DFT results

Y₅Pt₂Ag (I4/mcm, no. 140), neutral platinum vacancy (VPt), 32-atom cell, chemical potentials of the pure elements
functional: r2SCAN
defect formation enthalpy ΔHf: 3.57 eV

InGa₃AsSb₃ (R3m, no. 160), neutral indium-on-antimony antisite defect (InSb) (next to 3 Ga and 1 In), 32-atom cell, chemical potentials of the pure elements
functional: PBEsol
defect formation enthalpy ΔHf: 1.18 eV

CaHfO₃ (Imma, no. 74), neutral hafnium vacancy (VHf), 30-atom cell, chemical potentials of the pure elements
functional: optB86b-vdW
remark: doubtful: it includes the strain energy of another functional's geometry
defect formation enthalpy ΔHf: 17.65 eV

NbCoTe₂ (P3m1, no. 156), neutral niobium-on-tellurium antisite defect (NbTe) (4-fold site), 36-atom cell, chemical potentials of the pure elements
functional: rVV10
remark: doubtful
defect formation enthalpy ΔHf: 4.18 eV

La₄BiAs₂ (P2₁/m, no. 11), neutral arsenic interstitial (Asᵢ), 28-atom cell, chemical potentials of the pure elements
functional: r2SCAN
defect formation enthalpy ΔHf: -0.93 eV

Sn₄S₅ (I4/m, no. 87), neutral tin vacancy (VSn), S-rich case, periodic cell with 36 atoms
functional: r2SCAN
defect formation enthalpy ΔHf: -0.39 eV

ZrTe, neutral zirconium vacancy (VZr) in a sheet, Zr-rich case, periodic cell with 36 atoms
functional: r2SCAN
remark: doubtful
defect formation enthalpy ΔHf: 0.89 eV

K2Li2SSe (P4mm), neutral Li vacancy, 24-atom cell, from the pure elements
functional: r2SCAN
defect formation enthalpy ΔHf: 3.28 eV

ordered V₃W₀.₅Mo₀.₅ (P4/mmm, no. 123), neutral vanadium vacancy (Vac_V) (site 2 of 3), 32-atom cell, chemical potentials of the pure elements
functional: r2SCAN
defect formation enthalpy ΔHf: 3.06 eV

ordered CuIn₁.₅Ga₀.₅ (P-4m2, no. 115), neutral indium vacancy (VIn) (site 2 of 3), 24-atom cell, chemical potentials of the pure elements
functional: r2SCAN
remark: doubtful
defect formation enthalpy ΔHf: 1.23 eV

KNaLi₂S₂ (P4mm, no. 99), neutral potassium-on-sodium antisite defect (KNa), 24-atom cell, chemical potentials of the pure elements
functional: PBEsol
defect formation enthalpy ΔHf: -0.17 eV

BaSrZnWO6 (F-43m), neutral Ba vacancy, 40-atom cell, from the pure elements
functional: HSE06
remark: doubtful: it includes the strain energy of another functional's geometry
defect formation enthalpy ΔHf: 10.86 eV

YSc₃Al₄N₈ (Cm, no. 8), neutral nitrogen vacancy (VN) (site 6 of 8), 48-atom cell, chemical potentials of the pure elements
functional: r2SCAN
defect formation enthalpy ΔHf: 4.49 eV

HfSeTe (P1, no. 1), neutral selenium vacancy (VSe) (site 1 of 5), 30-atom cell, chemical potentials of the pure elements
functional: HSE06+D3(BJ)
remark: doubtful: it includes the strain energy of another functional's geometry
defect formation enthalpy ΔHf: 4.64 eV

CoZnSnO₄ (Imma, no. 74), neutral tin-on-cobalt antisite defect (SnCo), 28-atom cell, chemical potentials of the pure elements
functional: r2SCAN+rVV10
defect formation enthalpy ΔHf: 1.68 eV

In₃GaS₃Se₃ (R3, no. 146), neutral sulfur vacancy (VS), 40-atom cell, chemical potentials of the pure elements
functional: r2SCAN+D4
defect formation enthalpy ΔHf: 2.33 eV

SrAg₂Al₅ (Immm, no. 71), neutral aluminum vacancy (VAl) (2-fold site), 32-atom cell, chemical potentials of the pure elements
functional: r2SCAN
defect formation enthalpy ΔHf: 0.76 eV

TaMoS₃Se (P-3m1, no. 164), neutral tantalum-on-molybdenum antisite defect (TaMo), 36-atom cell, chemical potentials of the pure elements
functional: r2SCAN
remark: doubtful: it includes the strain energy of another functional's geometry
defect formation enthalpy ΔHf: -0.84 eV

Cd₃Zn₄Se₇ (R3, no. 146), neutral cadmium vacancy (VCd), 42-atom cell, chemical potentials of the pure elements
functional: LDA
remark: doubtful: it includes the strain energy of another functional's geometry
defect formation enthalpy ΔHf: 3.27 eV

Ag₉Zn₂Al (P4/mmm, no. 123), neutral silver vacancy (VAg) (site 1 of 4), 24-atom cell, chemical potentials of the pure elements
functional: r2SCAN+D3(BJ)-ATM
defect formation enthalpy ΔHf: 0.76 eV

Rb₅H₃Cl₂ (C2/m, no. 12), neutral hydrogen vacancy (VH) (6-fold site), 30-atom cell, chemical potentials of the pure elements
functional: LDA
remark: doubtful: it includes the strain energy of another functional's geometry
defect formation enthalpy ΔHf: 0.70 eV

Ga₃BAs₄ (P3m1, no. 156), neutral boron vacancy (VB), 32-atom cell, chemical potentials of the pure elements
functional: PET-OMat-S (machine-learned potential)
defect formation enthalpy ΔHf: 0.17 eV

In₂AlTe₄ (I-42m, no. 121), neutral aluminum interstitial (Alᵢ), 28-atom cell, chemical potentials of the pure elements
functional: TM
remark: doubtful: it includes the strain energy of another functional's geometry
defect formation enthalpy ΔHf: 1.16 eV

Ta₂CSi (P6₃/mmc, no. 194), neutral tantalum vacancy (VTa), 32-atom cell, chemical potentials of the pure elements
functional: MACE-MPA-0 (machine-learned potential)
defect formation enthalpy ΔHf: 3.68 eV

La₄Zr₃O₁₂ (R-3, no. 148), neutral oxygen vacancy (VO) (3-fold site), 38-atom cell, chemical potentials of the pure elements
functional: r2SCAN
defect formation enthalpy ΔHf: 6.66 eV

In₈P₆AsSb (Amm2, no. 38), neutral indium vacancy (VIn) (next to 4 P), 32-atom cell, chemical potentials of the pure elements
functional: PBEsol
defect formation enthalpy ΔHf: 4.00 eV

RuIr2Co (I-4m2), neutral Ir vacancy (site 1 of 2), 32-atom cell, from the pure elements
functional: PBEsol
remark: doubtful: the cells may be in different spin or electronic states, so their differences needn't come from the stated change
defect formation enthalpy ΔHf: 3.00 eV

In₄NP₂As (Amm2, no. 38), neutral interstitial oxygen atom (Oᵢ), 32-atom cell, chemical potentials of the pure elements
functional: HSE06
remark: doubtful: it includes the strain energy of another functional's geometry
defect formation enthalpy ΔHf: -1.64 eV

Sn₅Ge₇ (P3m1, no. 156), neutral germanium vacancy (VGe) (site 2 of 7), Sn-rich case, periodic cell with 36 atoms
functional: LDA
remark: doubtful: it includes the strain energy of another functional's geometry
defect formation enthalpy ΔHf: 1.92 eV

Au2Ni3Sn2 (R-3m), neutral Au interstitial, 28-atom cell, from the pure elements
functional: HSE06
remark: doubtful: it includes the strain energy of another functional's geometry
defect formation enthalpy ΔHf: 1.00 eV

V5Se2S2 (C2/m), neutral S-on-Se antisite, 27-atom cell, from the pure elements
functional: HSE06
remark: doubtful: it includes the strain energy of another functional's geometry
defect formation enthalpy ΔHf: -0.47 eV

Ta₂W₂Se₇Te (Pm, no. 6), neutral tellurium-on-tantalum antisite defect (TeTa) (next to 6 Se), 24-atom cell, chemical potentials of the pure elements
functional: PET-OMAD-S (machine-learned potential)
remark: doubtful: it includes the strain energy of another functional's geometry
defect formation enthalpy ΔHf: 4.72 eV